Q: What does GGA-PBEsol give for FeGa<sub>3</sub> [P4<sub>2</sub>/mnm, no. 136] (-0.75% [100] uniaxial strain)?
A: The hole conductivity effective mass (directional harmonic mean) is 1.380 m₀, the energy relative to the unstrained structure is 0.469 meV per atom and the σ (uniaxial, tension positive) is -1.254 GPa.